DFT results

rVV10 predicts that Te3SeO8 [Ama2] (remark: doubtful: the cell and its end members may not have kept one structure) has an alloy formation enthalpy from the P42/mbc parent compounds SeO2 and TeO2 of -0.351 meV/atom.